Computed values

| Formula | Space group | Case | Functional | Remark | Result |
|---|---|---|---|---|---|
| gaseous BCl2(NSi2H6) | - | name: dichloro(disilylamino)borane | B2GP-PLYP-D3(BJ)//ωB97X-D3(BJ) | not checked against measurements | adiabatic ionization energy 9.72 eV |
| amorphous indium-zinc oxide (1:1 In:Zn) | - | Zn atom (bonded to 5 O; 2.74 Å from the defect) at interstitial H (charge -1; as H on metal; nearest metals In at 1.8 Å, Zn at 2.3 Å, Zn at 2.6 Å, Zn at 2.7 Å and In at 3.2 Å) | r2SCAN meta-GGA | such values missed their lab check; a learned potential made the glass; usually not the lowest form at this charge | quadrupole coupling C_Q of ⁶⁷Zn 20.7 MHz; field-gradient asymmetry η 0.76 |
| clean Mo(110) single-crystal surface | - | ordered monolayer of the phosphonic acid C8H19O3P (R-PO(OH)2 → RPO3H* + ½ H2, R = octyl), 3.58 molecules/nm², 1 per cell | rev-vdW-DF2 | this kind of calculation missed its lab check; such tilts were far too large | tilt of the tails from the surface normal 47 degrees |
| amorphous Ga2O3 | - | O atom (bonded to 3 Ga; 2.63 Å from the defect) at an O vacancy holding one H (charge -1; as H on metal; the missing O was bonded to 3 Ga; nearest metals Ga at 1.7 Å, Ga at 1.9 Å, Ga at 2.2 Å, Ga at 2.7 Å and Ga at 3.2 Å) | HSE06 on r2SCAN geometries | such values missed their lab check; a learned potential made the glass; metals trap two of the electrons, and in HSE06 such forms are almost never as stable as charge +1 | quadrupole coupling C_Q of ¹⁷O 6.89 MHz |
| IrAl | Pm-3m | free-standing 0.98 nm diameter [110] nanowire, 24 atoms per repeat, as Al12Ir12 | r2SCAN meta-GGA | - | mean change in bond length on relaxing from the ideal cut -1.4 %; largest distance between nuclei across the wire 8.9 Å |
| an extra Ag atom in amorphous WSi2 | - | relaxed from the largest voids, mean over sites | PBEsol on r2SCAN geometries | not checked against measurements; a learned potential made the glass | solution energy (against bulk Ag) 0.52 eV |
| antiparallel SnSe₂ bilayer undergoing an interlayer translation from the AbC AcB to the AbC BaC registry | - | P_⊥ = 2 GPa, sites bottom → top, anions uppercase | rev-vdW-DF2 | not checked against measurements; sensitive to the choice of valence shells | energy of a shear domain wall (Frenkel-Kontorova model) 1.095 eV/nm; energy of a tensile domain wall (Frenkel-Kontorova model) 1.773 eV/nm; width of a tensile domain wall (Frenkel-Kontorova model) 3.48 nm |
| amorphous SiO₂ with 4.1×10¹⁴ OH/cm² | - | reaction O-H* + SiH2I2 → O-SiHI2* + H2, surface cell area 1.45 nm², p = 10 Pa | transition-state theory on rev-vdW-DF2//r2SCAN+rVV10 | this method missed its lab check on sticking probabilities; one patch of a glass that a learned potential made; the slab has a lower form; with estimated vibrations | log10 of the rate constant of the reaction from the adsorbed state in s⁻¹ (250 °C) -0.7 |
| amorphous SiBCN (hydrogen content 8 at.%, cell composition Si₂₈B₂₄N₅₄C₈H₁₀) | - | one H2O molecule, at the bottleneck in one glass model, encircled by 4 Si, 5 B and 9 N atoms, centred 1.78 Å from the closest atom of the undistorted host, tightest contact 1.86 Å from guest O to host H | r2SCAN on r2SCAN+rVV10 geometries | not checked against measurements; the glass is a bond-switching model; for the intact gas, which may also react with the glass; a lower path may be missing | barrier to permeation (highest point of the easiest path through the glass, relative to the free gas) 0.01 eV; barrier to diffusion (highest point of the easiest path through the glass, relative to the lowest site) 0.72 eV |
| (2×2) phase of fcc-site O on Ir(111) at 1/4 ML coverage | - | surface Ir atom (bonded to 9 Ir, and to O and C of the adsorbate; 1.3 Å below the adsorbate-free surface's top heavy atom) beside reacted CoCp(CO)2 (split into C6H5CoO (on Ir) and CO (on Ir)), surface concentration Γ = 0.98 nm⁻² | RPBE ΔSCF on r2SCAN+rVV10 geometries | its lab check passed, but had no case like this; other products may be lower | core-level Ir 4f7/2 binding energy (from the Fermi level, calibrated to one measured line) 60.47 eV; core-level Ir 4f7/2 binding-energy shift (relative to the substrate's own line) -0.33 eV |
| Al,Ta-codoped polar orthorhombic ZrO₂ (Pca2₁) with 12.5% Al and 12.5% Ta on the cation sites | - | at zero stress, one Zr₂₄Al₄Ta₄O₆₄ SQS realization, spatially uniform switching, roles of polar and spacer layers exchanged | r2SCAN+rVV10 | this method missed its lab check; real films switch at far lower fields | intrinsic coercive field from the path's steepest slope (forward) 5.0 MV/cm; intrinsic coercive field from the path's steepest slope (backward) 5.5 MV/cm |
| Pca21-phase Hf₀.₅Zr₀.₅O₂ doped with 12.5% La and 6.25% Si (cation-site basis) and containing 3.12% compensating O vacancies (O-site basis) | - | unstressed, disorder represented by a single Hf₁₃Zr₁₃La₄Si₂O₆₂ quasirandom cell | HSE06 hybrid DFT | not checked against measurements; the polar phase is strongly distorted | computed band gap (counting any defect levels) 5.40 eV |
| interstitial B at the Σ9 (114)[1-10] symmetric tilt grain boundary in bcc W | - | one B atom per 0.21 nm² of boundary, pulled along its normal at 0 K with the lateral lattice held, 34-site bicrystal 4.5 Å across at its narrowest with boundaries 13 Å apart | r2SCAN meta-GGA | not checked against measurements; usually a few % past an instability | ideal tensile strength (the highest normal stress) 45.7 GPa |
| tetragonal YC2 | I4/mmm | (101) top surface, current in that plane and perpendicular to [010], single crystal with fully diffuse surfaces | r2SCAN + a Boltzmann size-effect model | not checked against measurements; its bulk resistivity comes from a calculation that missed its lab check | square-wire resistivity at 295 K (5 nm wide) 28.9 μΩ cm; square-wire resistivity at 295 K (10 nm wide) 20.3 μΩ cm; square-wire resistivity at 295 K (20 nm wide) 16.0 μΩ cm |
| GaN | - | Mg_Ga-V_N pair, net charge 0 e | r2SCAN meta-GGA | the vacancy's electrons may be shared out unevenly | Bader charge of Ga (one atom 2.4 Å from the defect's centre) 1.16 e; Bader charge of Ga (mean over 2 atoms 2.5 Å from the defect's centre) 1.17 e; Bader charge of N (mean over 3 atoms 2.5 Å from the defect's centre) -1.74 e; Bader charge of N (mean over 5 atoms 3.3 Å from the defect's centre) -1.60 e; Bader charge of Ga (mean over 3 atoms 4.0 Å from the defect's centre) 1.61 e; Bader charge of N (mean over 2 atoms 4.1 Å from the defect's centre) -1.61 e |
| monoclinic ZrO₂(1̄11) ALD starting surface with 4.5 bridging hydroxyls (OH) per nm² | - | reaction O-H* + SiH(NMe2)3 → O-SiH(NMe2)2* + HNMe2 (first ligand exchange), slab model with a 1.33 nm² lateral cell | RPBE//r2SCAN+rVV10 | r2SCAN+rVV10 missed its lab check on barriers | transition-state energy (relative to the separated reactants) 1.37 eV; reverse barrier (from the adsorbed products) 0.60 eV; overall barrier (largest rise from any state to a later one, desorption included) 1.57 eV |
| InAs | - | Sc_In | r2SCAN+rVV10 | - | Bader charge of the Sc atom (defect charge 0) 1.69 e |
| Ti(CH₂)(a) → Ti(a) + CH₂(a) on the TiN(100) surface terminated by both N and Ti | - | - | r2SCAN+rVV10//rev-vdW-DF2 | the same calculation in rev-vdW-DF2 missed its lab check | activation barrier from the adsorbed reactant 2.06 eV |
| gas-phase dissociative ionization e⁻ + EtCpH → C7H9⁺ (SMILES C[CH]C1=CC=CC1) + H + 2 e⁻ | - | parent molecule: 1-ethylcyclopentadiene | ωB97M-V//ωB97X-D3(BJ) | - | thermochemical threshold energy at 0 K 9.87 eV |
| V_O+NH near the interface of amorphous SiO₂ on amorphous InGaZnO₄ | - | z = 3.3 Å into amorphous InGaZnO₄, with z = 0 at interface 1 | r2SCAN meta-GGA | one site in one model; a metastable level in HSE06; the glass itself may hold the carrier; the passivant doesn't stay bonded at the defect; includes a wider rearrangement of the stack; an unsure charge correction; the same calculation in HSE06 missed its lab check | transition level above valence band of amorphous InGaZnO4 (+4/+3) 0.60 eV; transition level above valence band of amorphous InGaZnO4 (+3/+2) 0.46 eV; transition level above valence band of amorphous InGaZnO4 (+2/+1) 1.45 eV |
| SiH₄* → SiH₃* + H* on the Si-terminated NbSi₂(101̄2) surface | - | - | rev-vdW-DF2 | - | Si-H distance in the transition state (breaking bond) 1.98 Å; magnitude of the transition state's imaginary frequency (rigid slab) 500 cm-1; net Bader charge on the adsorbate in the transition state -0.56 e; zero-point correction to the forward barrier -0.06 eV |
| gas-phase ion-pair formation e⁻ + MoCpH(CO)3 → MoCpH(CO)2⁻ + CO⁺ + e⁻ | - | - | r2SCAN-D4//ωB97X-D3(BJ) | not checked against measurements | thermochemical threshold energy at 0 K 14.30 eV |
| a-Si₃N₄ with an areal density of 4.3 per nm² for NH₂ and 4.3 per nm² for NH | - | reaction Ru(tmm)(CO)3 → Ru(tmm)(CO)2* + CO (Ru(tmm)(CO)3 = tricarbonyl(trimethylenemethane)ruthenium) at a full inhibitor layer of HCOOH (bound by HCOOH + NH2* → CHO2* + NH3; 4.3 per nm²), 1.16 nm² of surface per supercell | r2SCAN+rVV10 | an unconfirmed saddle; one patch of a glass that a learned potential made; the slab has a lower form | reacting Ru-N distance at the transition state 2.83 Å; reacting Ru-C distance at the transition state 2.73 Å |
| (2×2)-O/Ru(0001) (0.25 ML, hcp hollow) | - | Cl atom (bonded to 3 Ru of the surface; one of 2 alike) of reacted GeCl4 (split into Cl2Ge (on O and Ru) and 2 × Cl (on Ru)), surface concentration Γ = 0.99 nm⁻² | r2SCAN+rVV10 | other products may be lower | shortest bond length Cl-Ru (to the surface) 2.44 Å; longest bond length Cl-Ru (to the surface) 2.52 Å; height above the adsorbate-free surface's top heavy atom 0.8 Å |
| gaseous CoOF2 | - | name: difluorooxocobalt | B2GP-PLYP-D3(BJ)//ωB97X-D3(BJ) | not checked against measurements; the double hybrid and the other functionals disagree | vertical ionization energy 13.37 eV |
| an isolated pair of neutral Rh and Os atoms | - | lowest electronic state found, positive if the Os end is positive | scalar-relativistic r2SCAN | - | dipole moment (0.4 Å apart) -3.91 D; dipole moment (0.45 Å apart) 0.62 D; dipole moment (0.5 Å apart) -0.43 D; dipole moment (0.6 Å apart) 0.71 D; dipole moment (0.7 Å apart) 0.05 D; dipole moment (0.8 Å apart) 0.21 D |
| single gas-phase pair of neutral Ne and Ta atoms | - | lowest state found, V(r)/(Z_1Z_2e²/4πε_0r) | scalar-relativistic r2SCAN | not checked against measurements; lacks spin-orbit coupling, which matters here | screening function (0.8 Å apart) 0.0147; screening function (0.9 Å apart) 0.0102; screening function (1 Å apart) 0.00725; screening function (1.1 Å apart) 0.00515; screening function (1.2 Å apart) 0.00365; screening function (1.3 Å apart) 0.00257 |
| (111) facet of In₂O₃ in the bixbyite structure, hydroxylated to 3.4 bridging OH per nm² | - | surface O atom (bonded to In, and to Mo of the adsorbate; 0.8 Å above the adsorbate-free surface's top heavy atom) beside the adsorbed product of the step O-H* + MoO2Cl2 → O-MoO2Cl* + HCl, surface concentration Γ = 0.56 nm⁻² | r2SCAN ΔSCF on r2SCAN+rVV10 geometries | its lab check passed, but had no case like this; the product may have lower forms; less sure, as electrons probably drifted into a level that the hole pulls down | core-level O 1s binding energy (from the vacuum level of the adsorbate-free surface, calibrated to one measured line) 535.95 eV; core-level O 1s binding-energy shift (relative to the substrate's own line) 2.08 eV; final-state (screening) part of the O 1s shift (relative to the substrate's own line) 0.20 eV |
| one Ca atom on free-standing monolayer 1H-WS2 with a vacancy of one W and three of its S neighbours (cut from the upper face) | - | where it lands from above, in a periodic sheet of 77 atoms | HSE06+rVV10 on r2SCAN+rVV10 geometries | - | highest filled level relative to the vacuum (on the atom's side) -5.61 eV; lowest empty level relative to the vacuum (on the atom's side) -4.65 eV |
| amorphous In-Ga-Zn oxide (In:Ga:Zn = 3:2:1) | - | Zn atom (bonded to 4 O at 1.91 to 2.12 Å), defect-free, quenched sample 1 | r2SCAN meta-GGA | such values missed their lab check; a learned potential made the glass | quadrupole coupling C_Q of ⁶⁷Zn 16.9 MHz; field-gradient asymmetry η 0.59 |
| polar orthorhombic (Pca21) HfO2 with Al on 6.25% of the cation sites and compensating vacancies on 1.56% of the O sites | - | (001) film at -3% biaxial strain, one quasi-random Hf30Al2O63 cell | r2SCAN+rVV10 | - | effective coordination number of Al 5.4; mean bond length of Al 1.910 Å; effective coordination number of Hf 6.7; mean bond length of Hf 2.103 Å; effective coordination number of O 3.4; mean bond length of O 2.088 Å |
| Y(SH)₃(g) dissociating to Y(SH)₂(g) and SH(g) | - | - | r2SCAN-D4//ωB97X-D3(BJ) | not checked against measurements | bond dissociation energy at 0 K 4.10 eV |